formula  space group  case  functional  result
Mo₁₅Ta  #221  niobium-for-molybdenum substitution (site 2 of 4), 1 in 30  SOGGA  near-Fermi-level density of states (DOS, window half-width ≈ 0.4 eV) 0.575 states/eV per atom
MnTi₂Te₆  -  chlorine-for-tellurium substitution (next to 2 Mn and 1 Ti) in a sheet, 1 in 18  HISS  near-Fermi-level density of states (DOS, window half-width ≈ 0.4 eV) 0.161 states/eV per atom; spin polarization ratio near the Fermi energy 41.48 %; total spin moment ms of the cell 11.22 μB; largest on-site spin moment 4.405 μB
Al₃Ca₄Si  #25  neutral vacant calcium site (next to 5 Al and 2 Si), 32-atom cell  r2SCAN+D3(BJ)  near-Fermi-level density of states (DOS, window half-width ≈ 0.4 eV) 0.555 states/eV per atom
ordered YbSb₂O₄Br₀.₅Cl₀.₅  #139  -  r2SCAN  near-Fermi-level density of states (DOS, window half-width ≈ 0.4 eV) 0.281 states/eV per atom; enthalpy of mixing ΔH_mix from the P4/mmm end members YbSb₂O₄Br and YbSb₂O₄Cl -1.267 meV per atom